Ti3VW [P-1, no. 2] by r2SCAN → mean Bader charge (Ti) 0.69 e, mean Bader charge (V) -0.27 e, mean Bader charge (W) -1.80 e
Bi3Te4 [C2/m, no. 12] by r²SCAN+rVV10 → mean Bader charge (Bi) 0.70 e, mean Bader charge (Te) -0.53 e
CaMg3Sr3 [Cmmm, no. 65] by r2SCAN → mean Bader charge (Sr) 1.08 e, mean Bader charge (Ca) 1.04 e, mean Bader charge (Mg) -1.43 e
AsAuCaSr [F-43m, no. 216] by r²SCAN+rVV10 → mean Bader charge (Sr) 1.38 e, mean Bader charge (Ca) 1.42 e, mean Bader charge (Au) -1.15 e, mean Bader charge (As) -1.65 e
AgAuP3 [C2/m, no. 12] by r2SCAN → mean Bader charge (Ag) 0.21 e, mean Bader charge (Au) -0.13 e, mean Bader charge (P) -0.03 e
AsCl6Na2Tl [R3, no. 146] by r²SCAN+rVV10 → mean Bader charge (Na) 0.88 e, mean Bader charge (Tl) 0.76 e, mean Bader charge (As) 1.37 e, mean Bader charge (Cl) -0.65 e
Al4S7Zn [Pmn2_1, no. 31] by r²SCAN+rVV10 → mean Bader charge (Zn) 0.96 e, mean Bader charge (Al) 2.35 e, mean Bader charge (S) -1.48 e
B2GeNb4P [P-6m2, no. 187] by r2SCAN → mean Bader charge (Nb) 1.30 e, mean Bader charge (Ge) -0.84 e, mean Bader charge (B) -1.57 e, mean Bader charge (P) -1.22 e
Fr4TlF5 [I4] by r2SCAN → mean Bader charge (Fr) 0.90 e, mean Bader charge (Tl) 0.79 e, mean Bader charge (F) -0.88 e
GeInPdPt4 [P4/mmm, no. 123] by r2SCAN → mean Bader charge (Pd) -0.16 e, mean Bader charge (Pt) -0.44 e, mean Bader charge (In) 1.10 e, mean Bader charge (Ge) 0.83 e
Ti4AgZn5 [P4/mmm] by r2SCAN → mean Bader charge (Ti) 1.01 e, mean Bader charge (Ag) -0.25 e, mean Bader charge (Zn) -0.76 e
K3Se4Ta [Pnma, no. 62] by r²SCAN+rVV10 → mean Bader charge (K) 0.82 e, mean Bader charge (Ta) 1.81 e, mean Bader charge (Se) -1.07 e
Sc2Pd3Au3 [R32] by r2SCAN → mean Bader charge (Sc) 1.70 e, mean Bader charge (Pd) -0.51 e, mean Bader charge (Au) -0.62 e
As4Ba3Pd2 [C2/m, no. 12] by r²SCAN+rVV10 → mean Bader charge (Ba) 1.31 e, mean Bader charge (Pd) -0.54 e, mean Bader charge (As) -0.71 e
Al2GaSb3 [Cc, no. 9] by r²SCAN+rVV10 → mean Bader charge (Ga) 0.40 e, mean Bader charge (Al) 1.81 e, mean Bader charge (Sb) -1.34 e
Br4HgKLi [P2_1/m, no. 11] by r²SCAN+rVV10 → mean Bader charge (K) 0.87 e, mean Bader charge (Li) 0.89 e, mean Bader charge (Hg) 0.71 e, mean Bader charge (Br) -0.62 e
AgF11PdZr2 [C2/m, no. 12] by r2SCAN → mean Bader charge (Ag) 0.85 e, mean Bader charge (Pd) 1.42 e, mean Bader charge (Zr) 2.89 e, mean Bader charge (F) -0.73 e
Ca3In8 [C2/m] by r2SCAN → mean Bader charge (Ca) 1.34 e, mean Bader charge (In) -0.50 e
P2S3Sc6 [C2/m, no. 12] by r2SCAN → mean Bader charge (Sc) 1.49 e, mean Bader charge (P) -2.05 e, mean Bader charge (S) -1.61 e
CeTh3S8 [I4/mmm] by r2SCAN → mean Bader charge (Ce) 2.01 e, mean Bader charge (Th) 2.41 e, mean Bader charge (S) -1.16 e
Y7Ir2Se2 [Imm2] by r2SCAN → mean Bader charge (Y) 1.37 e, mean Bader charge (Ir) -3.17 e, mean Bader charge (Se) -1.63 e
CeCs2F6Na elpasolite by r²SCAN+U → mean Bader charge (Cs) 0.91 e, mean Bader charge (Na) 0.91 e, mean Bader charge (Ce) 2.27 e, mean Bader charge (F) -0.83 e
AgCl6Fr2In [Fm-3m, no. 225] by r²SCAN+rVV10 → mean Bader charge (Fr) 0.89 e, mean Bader charge (Ag) 0.67 e, mean Bader charge (In) 1.72 e, mean Bader charge (Cl) -0.69 e
Rh2Sc2Zr3 [C2/m, no. 12] by r2SCAN → mean Bader charge (Sc) 1.37 e, mean Bader charge (Zr) 0.69 e, mean Bader charge (Rh) -2.41 e